formula & space group & case & functional & remark & result \\
\hline
orthorhombic Ge$_{2}$ON$_{2}$ & Cmc2$_{1}$ & (001) face & r2SCAN & may be polar & surface formation energy 1.92 J/m^2 \\
monoclinic Ca$_{2}$Ti$_{3}$O$_{8}$ & C2/m & neutral V$_\text{Ti}$ defect, Ti-rich regime & r2SCAN & - & defect formation enthalpy ΔH$_{f}$ 13.28 eV \\